Calculated properties

At the PET-OMat-S (machine-learned potential) level, ordered Cd₀.₆Zn₀.₄Se₀.₄Te₀.₆ (space group #160) (-0.75% (0001) biaxial strain) (remark: without LO-TO splitting) shows a highest-frequency Γ mode without LO–TO splitting of 207 cm⁻¹.